Computed values

At the r2SCAN+SOC level, Mg<sub>4</sub>La<sub>2</sub>PtPd in #38 shows a density of electronic states g(E) within roughly 0.4 eV on either side of the Fermi level of 0.540 states/eV per atom. According to r2SCAN+D3(BJ)-ATM+SOC, Mg<sub>4</sub>Pd<sub>9</sub>AuP<sub>4</sub> in #65 (middle pair) has a density of electronic states g(E) within roughly 0.4 eV on either side of the Fermi level of 0.231 states/eV per atom. At the HSE06 hybrid DFT level, Cd<sub>Ga</sub> in Y<sub>2</sub>GaSnGe in #11 (1 in 6) shows a density of electronic states g(E) within roughly 0.4 eV on either side of the Fermi level of 0.436 states/eV per atom. At the HSE03 level, a neutral B interstitial in Pt5Sn in C2/m (36-atom cell) shows a density of electronic states g(E) within roughly 0.4 eV on either side of the Fermi level of 0.543 states/eV per atom. According to r2SCAN-L, La<sub>Ti</sub> in B2 TiRu (12.5% La) has a density of electronic states g(E) within roughly 0.4 eV on either side of the Fermi level of 0.421 states/eV per atom. According to DFT-LDA, a neutral Ca vacancy in Ca2ZnGa7 in P-4m2 (30-atom cell) has a density of electronic states g(E) within roughly 0.4 eV on either side of the Fermi level of 0.287 states/eV per atom. According to r2SCAN meta-GGA, Ti<sub>Zr</sub> in Hf<sub>4</sub>ZrC<sub>4</sub>N in #160 (1 in 4) has a density of electronic states g(E) within roughly 0.4 eV on either side of the Fermi level of 0.147 states/eV per atom. According to N12-SX, Co<sub>Hf</sub> (6-fold site) in Hf<sub>3</sub>Ge<sub>2</sub> in #127 (16.7% Co) has a density of electronic states g(E) within roughly 0.4 eV on either side of the Fermi level of 0.301 states/eV per atom. According to DFT (PBEsol), Ga<sub>Pt</sub> (next to 8 Al and 2 Cu) in RuPt<sub>2</sub>CuAl<sub>8</sub> in #89 (1 in 8) (remark: doubtful: the cells may differ in a second way, such as a distortion that only some of them made, so their differences needn't come from the stated change) has a density of electronic states g(E) within roughly 0.4 eV on either side of the Fermi level of 0.442 states/eV per atom. According to optB88-vdW, Nb<sub>5</sub>W<sub>2</sub>Mo<sub>5</sub> in #12 has a density of electronic states g(E) within roughly 0.4 eV on either side of the Fermi level of 0.613 states/eV per atom. According to DFT-LDA, V<sub>Sb</sub>[0] (site 1 of 4) in Sb<sub>8</sub>Se<sub>3</sub> in #12 (44-atom cell) has a density of electronic states g(E) within roughly 0.4 eV on either side of the Fermi level of 0.244 states/eV per atom. According to r2SCAN+SOC, InVSe<sub>2</sub> in #187 has a density of electronic states g(E) within roughly 0.4 eV on either side of the Fermi level of 0.557 states/eV per atom. At the r2SCAN meta-GGA level, Ta<sub>3</sub>Nb<sub>3</sub>W<sub>4</sub>Mo<sub>4</sub> in #65 shows a density of electronic states g(E) within roughly 0.4 eV on either side of the Fermi level of 0.610 states/eV per atom and an excess enthalpy over a mechanical mixture of Fmmm Ta<sub>3</sub>W<sub>2</sub>Mo<sub>2</sub> and Fmmm Nb<sub>3</sub>W<sub>2</sub>Mo<sub>2</sub> of 0.341 meV/atom. According to DFT-LDA, Ga<sub>Ta</sub> (site 1 of 3) in 4H(a)-tantalum diselenide (25% Ga) has a density of electronic states g(E) within roughly 0.4 eV on either side of the Fermi level of 0.660 states/eV per atom. According to r2SCAN meta-GGA, Co5CuAl6 in Cmmm has a density of electronic states g(E) within roughly 0.4 eV on either side of the Fermi level of 0.372 states/eV per atom, an electron spin polarization in an energy window around E<sub>F</sub> of 30.69 % and a maximum spin magnetic moment on a single atom of 0.783 Bohr magnetons. According to r2SCAN meta-GGA, V<sub>Ga</sub>[0] (next to 8 Ga and 4 Hf) in ScHfGa<sub>6</sub> in #123 (32-atom cell) has a density of electronic states g(E) within roughly 0.4 eV on either side of the Fermi level of 0.313 states/eV per atom.